| Formula | Space group | Method | Remark | Highest-frequency Γ mode without LO–TO splitting [cm-1] |
|---|---|---|---|---|
| intermetallic ZrPd3 | Pm-3m | optB86b-vdW | without LO-TO splitting | 200 |